DFT results

With DFT-r2SCAN, we obtain for a neutral N vacancy in Cr3GeN in P-421m, #113 (N-rich) an energy of formation with atoms fixed at their unrelaxed positions of 2.56 eV and a net moment change of 0.0 Bohr magnetons.

Calculations on a neutral O vacancy in Sr2TaO3N in Cmcm, #63 (site 4a at 0 0 0, O-rich) with DFT-r2SCAN yield an energy of formation with atoms fixed at their unrelaxed positions of 6.53 eV.

Calculations on a neutral O vacancy in SrBi2O6 in P-31m (O-rich) with DFT-r2SCAN yield an energy of formation with atoms fixed at their unrelaxed positions of 2.48 eV and a net moment change of 0.0 Bohr magnetons.

Calculations on a neutral As vacancy in LaCo2AsN in Cmcm, #63 (As-rich) with DFT-r2SCAN yield an energy of formation with atoms fixed at their unrelaxed positions of 3.66 eV and a net moment change of 0.0 Bohr magnetons.

Calculations on a neutral O vacancy in brownmillerite Sr2ScGaO5 (site 8c at 0.14 0.07 0.47, O-rich) with DFT-r2SCAN yield an energy of formation with atoms fixed at their unrelaxed positions of 5.30 eV and a net moment change of 0.0 Bohr magnetons.

Calculations on a neutral Rh vacancy in La2RhIn8 in P4/mmm, #123 (Rh-rich) with DFT-r2SCAN yield an energy of formation with atoms fixed at their unrelaxed positions of 2.24 eV and a net moment change of 0.0 Bohr magnetons.

With DFT-r2SCAN, we obtain for a neutral Ga vacancy in AuGa2 in Fm-3m (Ga-rich) an energy of formation with atoms fixed at their unrelaxed positions of 1.03 eV.

Calculations on a neutral Ge vacancy in Sr5Ge3 in I4/mcm, #140 (site 8h at 0.39 0.89 0, Ge-rich) with DFT-r2SCAN yield an energy of formation with atoms fixed at their unrelaxed positions of 2.33 eV.